{"compound": "CuSn₄", "space_group": "Ccce, orthorhombic", "system": "+2% uniaxial strain along [010]", "method": "hybrid DFT (HSE06)", "remark": "without LO-TO splitting", "top optical phonon [cm-1]": 148}
{"compound": "Ti₅VC₆", "space_group": "P3̄m1, trigonal", "method": "DFT (PBEsol)", "remark": "without LO-TO splitting", "top optical phonon [cm-1]": 741}
{"compound": "TaNbMoP3", "space_group": "Cm", "method": "DFT (PBEsol)", "remark": "without LO-TO splitting", "top optical phonon [cm-1]": 417}
{"compound": "Heusler HfRu₂Sn", "space_group": "Fm3̄m, cubic", "method": "DFT (r2SCAN)", "remark": "without LO-TO splitting", "top optical phonon [cm-1]": 224}